Compound	Space group	Theory	Field gradient Vzz (V) [×10²¹ V/m²]	Field gradient's asymmetry (V)	Quadrupole coupling size (V) [MHz]	Highest NQR line (V) [MHz]	Field gradient Vzz (Sb) [×10²¹ V/m²]	Field gradient's asymmetry (Sb)
tetragonal Ni₇VSb₂As₂	I4/mmm, no. 139	r²SCAN	2.98	0.00	3.75	0.803	4.68	0.00